First-principles data

Crystal  Space group  System  Method  Remark  Antisite pair formation energy (nearby sites) [eV]
Y₃Mg₃PdGa₂  P-62m  pair of Ga_Pd and Pd_Ga antisite defects, charge: 0  DFT-r2SCAN  -  0.48
Tm₂O₂S  P-3m1  pair of O_S and S_O antisite defects, charge: 0  DFT-r2SCAN  -  3.85
Ti₂AlN MAX phase  -  pair of Al_Ti and Ti_Al antisite defects, charge: 0  DFT-r2SCAN  -  2.58
Y₆Zn₂₃  Fm-3m  pair of Y_Zn and Zn_Y antisite defects, charge: 0  DFT-r2SCAN  -  2.04
NiB  Cmcm  B and Ni on each other's sites, charge: 0  DFT-r2SCAN  -  2.88
AsS2  P21  As and S on each other's sites, charge: 0  r2SCAN+rVV10  -  1.17
In₃GaO₆  Ia-3  pair of Ga_In and In_Ga antisite defects, charge: 0  DFT-r2SCAN  -  -0.02
Au₃F₈  P2₁/c  pair of Au_F and F_Au antisite defects, charge: 0  r2SCAN+rVV10  -  2.68
SnPO₃F  P2₁/c  pair of F_O and O_F antisite defects, charge: 0  r2SCAN+rVV10  -  0.75
SrNb₄O₆  P4/mmm  pair of Nb_Sr and Sr_Nb antisite defects, charge: 0  DFT-r2SCAN  ends as another defect, in which an exchanged atom lies far from the site that it was given  4.74
alpha-CdP₂  -  pair of Cd_P and P_Cd antisite defects, charge: 0  DFT-r2SCAN  -  2.56
Cu₂P₇  C2/m  pair of Cu_P and P_Cu antisite defects, charge: 0  DFT-r2SCAN  ends as another defect, in which an exchanged atom lies far from the site that it was given  2.54
Sr₃ZnPtO₆  R-3c  pair of Sr_Zn and Zn_Sr antisite defects, charge: 0  DFT-r2SCAN  -  2.26
Ti2WO6  C2/m  Ti and W on each other's sites, charge: 0  r2SCAN+U  -  0.47
PbZrO₃  Pbam  pair of Pb_Zr and Zr_Pb antisite defects, charge: 0  DFT-r2SCAN  -  2.51
Cu3Au-type Pt₃In  -  pair of In_Pt and Pt_In antisite defects, charge: 0  DFT-r2SCAN  -  1.33
beta-Hf₂O(PO₄)₂  -  pair of O_P and P_O antisite defects, charge: 0  DFT-r2SCAN  ends as another defect, in which an exchanged atom lies far from the site that it was given  12.39
Mn₇Co  Im-3m  pair of Co_Mn and Mn_Co antisite defects, charge: 0  DFT-r2SCAN  -  -0.50
stannite-type Cu₂FeGeSe₄  -  pair of Cu_Fe and Fe_Cu antisite defects, charge: 0  DFT-r2SCAN  -  0.25
RbZn₄B₃O₉  No. 13  B–Zn antisite pair, charge: 0  DFT-r2SCAN  -  2.04
SrY₂Si₃O₁₀  P2₁/m  pair of Sr_Y and Y_Sr antisite defects, charge: 0  DFT-r2SCAN  -  1.55
ZnTa₂(P₂O₇)₃  P2₁/c  pair of Ta_Zn and Zn_Ta antisite defects, charge: 0  DFT-r2SCAN  -  1.50
CaY₂O₄  Fd-3m  pair of Ca_Y and Y_Ca antisite defects, charge: 0  DFT-r2SCAN  -  0.48
Ba₅Ta₂O₁₀  Cmc2₁  pair of Ba_Ta and Ta_Ba antisite defects, charge: 0  DFT-r2SCAN  Another defect let the crystal relax to a form that is 3 meV per atom lower, so the crystal is unstable at 0 K  1.28
Heusler Co2MnGa  Fm-3m  Co and Mn on each other's sites, charge: 0  DFT-r2SCAN  -  -0.15
YRhB₄  Pbam  pair of B_Rh and Rh_B antisite defects, charge: 0  DFT-r2SCAN  -  2.83
Ge3Si13  P1  Ge and Si on each other's sites, charge: 0  DFT-r2SCAN  -  -0.01
orthorhombic Cu₂GeSe₃  -  pair of Cu_Ge and Ge_Cu antisite defects, charge: 0  DFT-r2SCAN  -  1.17
Pb₂ZrTiO₆  I4mm  pair of Ti_Zr and Zr_Ti antisite defects, charge: 0  DFT-r2SCAN  -  -0.06
pyrite-type SiAs2  Pa-3  As and Si on each other's sites, charge: 0  DFT-r2SCAN  -  1.26
ZrMoGe  Pnma  pair of Mo_Zr and Zr_Mo antisite defects, charge: 0  DFT-r2SCAN  -  1.58
Zn₂SiO₄-II  -  pair of Si_Zn and Zn_Si antisite defects, charge: 0  DFT-r2SCAN  -  3.46